Computed values

| Crystal | Space group | Method | Formation energy [eV per atom] |
|---|---|---|---|
| orthorhombic Cd2Hg2S3Te | #47 | DFT (PBEsol) | -0.23 |